DFT results

Task: estimate the PBE+D3(BJ) result for a P-for-Se substitution in Sn3S5Se (#156) (1 in 4) (remark: doubtful: the moment doesn't fit the electron count, so bands are partly filled on this k-mesh).
Answer: M_tot per cell 0.778 μ_B and maximum atom-resolved spin moment 0.152 μ_B

Q: What does DFT-PBE give for a B-for-Ga substitution in GaAlN2 (#26) (1 in 8)?
A: The theoretical largest E_g near the Fermi energy is 3.003 eV and the theoretical HOMO-LUMO energy gap ΔE_HL is 3.003 eV.

Task: estimate the vdW-DF-cx result for a neutral vacancy on the Si sublattice (site 1 of 4) in Ge2Si (#6) (24-atom cell, Si-rich) (remark: doubtful: it includes the strain energy of another functional's geometry).
Answer: defect formation energy 2.15 eV

Q: What does MACE-MPA-0 (machine-learned potential) give for HfZrN2 (P4/mmm)?
A: The formation enthalpy is -1.78 eV atom⁻¹.